First-principles data

When Hf4CN2 [I4/mmm] is calculated with PET-OMat-S (machine-learned potential), the E − E(I-4m2 ordering) is 5.256 meV/atom. When ScGeSbTe4 [Cccm] is calculated with revPBE, the E − E(I-4m2 ordering) is 12.58 meV/atom. When In2AlSb3 [C222] is calculated with PBEsol, the E − E(I-4m2 ordering) is -2.309 meV/atom. We ran PBEsol on Ga3P2As [C222] and found that its E − E(I-4m2 ordering) is -0.441 meV/atom. When YSc2InN4 [I4/mmm] is calculated with PBEsol, the E − E(I-4m2 ordering) is 21.14 meV/atom. When SnBi2Te4 [Cmme] is calculated with PET-OMAD-S (machine-learned potential), the E − E(I-4m2 ordering) is -0.428 meV/atom. We ran r2SCAN+D4 on In3Sb2As [C222] (remark: doubtful: it includes the strain energy of another functional's geometry) and found that its E − E(I-4m2 ordering) is -1.708 meV/atom. When Hg3SeTe2 [C222_1] is calculated with Stillinger-Weber (force field), the E − E(I-4m2 ordering) is -2.173 meV/atom.